Formula	Space group	Theory	Remark	ΔHf [eV atom⁻¹]
V5Cr3	P4/mmm	RPA@r²SCAN	-	-0.05
CuHg2TlSe4	#8	LDA	doubtful: it includes the strain energy of another functional's geometry	-0.13
Cu5In4	I4/mmm	PBEsol	-	0.10
V2CO	P63/mmc	RPA@r²SCAN	-	-1.27